Computed values

Calculations on TaW4MoN6 (P-6m2) with WC yield an average DOS within approximately ±0.4 eV of the Fermi level of 0.481 states/eV per atom.
Calculations on Pt3Ni4Ge4 (P3m1) (+2.4% uniaxial strain along [0001], other dimensions held) with SOGGA yield an average DOS within approximately ±0.4 eV of the Fermi level of 0.451 states/eV per atom.
Calculations on Nb2V2S5Se3 (P3m1) (at 3 GPa) with TASK yield an average DOS within approximately ±0.4 eV of the Fermi level of 0.493 states/eV per atom, a spin polarisation in the vicinity of the Fermi level of 49.59 % and a maximum spin magnetic moment on a single atom of 1.464 Bohr magnetons.
Calculations on barium chromate(V) (Ba3Cr2O8) (R-3m) (+2.25% biaxial strain in the (10-10) plane, other dimensions held) with GGA-PBEsol yield an average DOS within approximately ±0.4 eV of the Fermi level of 0.400 states/eV per atom, a spin polarisation in the vicinity of the Fermi level of 98.09 %, a maximum spin magnetic moment on a single atom of 0.703 Bohr magnetons, a strain energy Es of 8.569 meV/atom and a mean in-plane stress (negative in compression) of 3.696 GPa.
With GGA-PBEsol, we obtain for Mg3CuTi4N8 (P1) (on the lattice of Mg3CdTi4N8) an average DOS within approximately ±0.4 eV of the Fermi level of 0.321 states/eV per atom.
Calculations on NaLiCuF6 (P-31c) with OFR2 (remark: doubtful: the average over energy may be far from the value at the Fermi level itself, and can even change the other way) yield an average DOS within approximately ±0.4 eV of the Fermi level of 0.319 states/eV per atom.
With SCAN, we obtain for PtSSe (P3m1) (at 1.5 GPa) an average DOS within approximately ±0.4 eV of the Fermi level of 0.184 states/eV per atom.
Calculations on BaMgAgGa2 (F222) with r²SCAN yield an average DOS within approximately ±0.4 eV of the Fermi level of 0.510 states/eV per atom.
Calculations on Mn2Fe3Ge (P6_3/mmc) with r²SCAN yield an average DOS within approximately ±0.4 eV of the Fermi level of 0.697 states/eV per atom, a spin polarisation in the vicinity of the Fermi level of -35.44 %, a Voigt–Reuss–Hill shear modulus of 76.41 GPa, a modulus of elasticity (Hill average) of 189.0 GPa, a C11 of 221.5 GPa and a C12 of 71.36 GPa.
Calculations on Hf3C2Sb (P6_3/mmc) (+1.5% biaxial strain in the (0001) plane) with DFT-LDA yield an average DOS within approximately ±0.4 eV of the Fermi level of 0.352 states/eV per atom, a strain energy Es of 7.119 meV/atom and a mean in-plane stress (negative in compression) of 5.039 GPa.
Calculations on SiSb2Te4 (R3m) (R3m order with 10% unlike pairs) with SCAN+rVV10 yield an average DOS within approximately ±0.4 eV of the Fermi level of 0.375 states/eV per atom.
Calculations on ordered Hf0.5Zr0.5WCN (C2/m) with r²SCAN yield an average DOS within approximately ±0.4 eV of the Fermi level of 0.401 states/eV per atom.
With optB88-vdW, we obtain for Zr5Al3 (I4/mcm) (-2.25% uniaxial strain along [001]) (remark: doubtful: the average over energy may be far from the value at the Fermi level itself, and can even change the other way) an average DOS within approximately ±0.4 eV of the Fermi level of 1.131 states/eV per atom.
Calculations on MnPd11 (Immm) with GGA-PBEsol (remark: not the ground state) yield an average DOS within approximately ±0.4 eV of the Fermi level of 1.456 states/eV per atom, a spin polarisation in the vicinity of the Fermi level of 9.02 %, a Voigt–Reuss–Hill shear modulus of 60.19 GPa, a modulus of elasticity (Hill average) of 163.8 GPa, a maximum spin magnetic moment on a single atom of 3.879 Bohr magnetons and a Hill-averaged Poisson ratio of 0.361.
With r²SCAN, we obtain for Fe5Pt6Pd (Cmmm) (spins alternating (100) planes) an average DOS within approximately ±0.4 eV of the Fermi level of 0.861 states/eV per atom and a maximum spin magnetic moment on a single atom of 3.303 Bohr magnetons.
Calculations on BaCr2GaO8 (P-3) (spins ferromagnetic) with GGA-PBEsol yield an average DOS within approximately ±0.4 eV of the Fermi level of 0.501 states/eV per atom, a spin polarisation in the vicinity of the Fermi level of 64.24 % and a maximum spin magnetic moment on a single atom of 0.441 Bohr magnetons.
With rVV10, we obtain for V2MoSe6 (P1) (Cm order) an average DOS within approximately ±0.4 eV of the Fermi level of 0.501 states/eV per atom and an energy difference ΔE with respect to the C2/m ordered configuration of 11.28 meV/atom.
With GGA-PBEsol, we obtain for TiIrGe (Pnma) an average DOS within approximately ±0.4 eV of the Fermi level of 0.675 states/eV per atom, a Voigt–Reuss–Hill shear modulus of 83.37 GPa, a modulus of elasticity (Hill average) of 220.5 GPa, a Hill-averaged Poisson ratio of 0.323, a longitudinal sound velocity vl (polycrystalline) of 5.252 km s⁻¹ and a polycrystalline shear wave velocity of 2.688 km s⁻¹.
Calculations on L12 LaPd3 with r2SCAN+SOC yield an average DOS within approximately ±0.4 eV of the Fermi level of 0.252 states/eV per atom.
Calculations on ordered Na0.5Li0.5BaNb2O6 (I4/mmm) (at 9 GPa) with GGA-PBEsol yield an average DOS within approximately ±0.4 eV of the Fermi level of 0.168 states/eV per atom.
Calculations on Fe3PdPtNi7 (Pmmm) with HSE12s (remark: doubtful: the cell isn't fully relaxed) yield an average DOS within approximately ±0.4 eV of the Fermi level of 0.282 states/eV per atom, a spin polarisation in the vicinity of the Fermi level of -23.81 % and a maximum spin magnetic moment on a single atom of 3.642 Bohr magnetons.
With HSE, we obtain for K2ZrTaN6 (P4/mmm) (P4/mmm order with 33% unlike pairs) an average DOS within approximately ±0.4 eV of the Fermi level of 0.800 states/eV per atom.
With OFR2, we obtain for Cu3SbS4 (P-43m) (P-43m order) an average DOS within approximately ±0.4 eV of the Fermi level of 0.348 states/eV per atom.
Calculations on Ti8Co3Cu5 (P4mm) with HSE yield an average DOS within approximately ±0.4 eV of the Fermi level of 0.455 states/eV per atom, a spin polarisation in the vicinity of the Fermi level of 1.68 % and a maximum spin magnetic moment on a single atom of 1.945 Bohr magnetons.
With DFT-LDA, we obtain for NiWSe4 (P2/c) an average DOS within approximately ±0.4 eV of the Fermi level of 0.668 states/eV per atom.
Calculations on La2Co2NiPt (Imm2) with r²SCAN yield an average DOS within approximately ±0.4 eV of the Fermi level of 0.739 states/eV per atom, a spin polarisation in the vicinity of the Fermi level of -26.49 %, a maximum spin magnetic moment on a single atom of 1.643 Bohr magnetons and a total energy with respect to the Pmma configuration with 0% unlike-atom pairs of -51.96 meV/atom.
Calculations on BaNbSb2O8 (P-3m1) (on the lattice of BaNbP2O8) with GGA-PBEsol yield an average DOS within approximately ±0.4 eV of the Fermi level of 0.242 states/eV per atom.
With LAK, we obtain for CoFeBi2O8 (Cmmm) an average DOS within approximately ±0.4 eV of the Fermi level of 0.240 states/eV per atom, a spin polarisation in the vicinity of the Fermi level of -44.49 % and a maximum spin magnetic moment on a single atom of 2.726 Bohr magnetons.
With r2SCAN+D3(BJ), we obtain for Sb6SeS5 (P1) (at 1 GPa) an average DOS within approximately ±0.4 eV of the Fermi level of 0.114 states/eV per atom.
Calculations on ordered Zn0.5Cd1.5TaPd9 (I4mm) with r²SCAN yield an average DOS within approximately ±0.4 eV of the Fermi level of 0.647 states/eV per atom.
With rSCAN, we obtain for Zr5Sb4 (P6_3/mcm) an average DOS within approximately ±0.4 eV of the Fermi level of 0.568 states/eV per atom.
Calculations on dicobalt nitride (Co2N) (Pbcn) with DFT-LDA yield an average DOS within approximately ±0.4 eV of the Fermi level of 0.958 states/eV per atom.